Calculated properties

[GAM] Fr2KAlCl6 (110) in #225, 15.0 Å film: electron affinity = 2.19 eV
[r²SCAN+D3(BJ)] ordered PtSe1.8Te0.2 in #8, two-dimensional crystal, 1 layer (remark: doubtful): electron affinity = 4.43 eV
[HSE12s] SrTiO3 (010) in #11, 5.8 Å film: electron affinity = 1.24 eV; vs observed: SrTiO3 (Pm-3m): electron affinity 3.9 eV
[DFT-PBEsol] Rb2LiCrI6, slab cut parallel to the (10-10) plane, about 14 Å thick (on the ordered crystal's own axes), with Br for the outermost I: electron affinity = 3.94 eV
[DFT-PBEsol] AgGaOS (001) in #14, 14.6 Å film: electron affinity = 4.73 eV
[HSEsol] ordered K1.5Na1.5Bi (11-20) in #156, 11.3 Å film: electron affinity = 2.66 eV
[DFT (LDA)] NaSnF2Br (010) in #11, 8.1 Å film: electron affinity = 2.64 eV
[DFT-PBEsol] TlSbF6 (100) in #12, 15.3 Å film: electron affinity = 4.49 eV
[DFT-PBEsol] Na3Ba3AsSb2, slab cut parallel to the (10-10) plane, about 7 Å thick (on the ordered crystal's own axes), with Ca for the outermost Ba: electron affinity = 3.40 eV
[HSEsol] Fr2Tl3I5 (010) in #12, 10.1 Å film: electron affinity = 1.69 eV
[r²SCAN+rVV10] YAuO in P4/nmm, (100) surface, 9.5 Å film: electron affinity = 3.45 eV
[MS0] InNbO3, neutral In vacancy in a sheet, 30-atom cell: electron affinity = 4.68 eV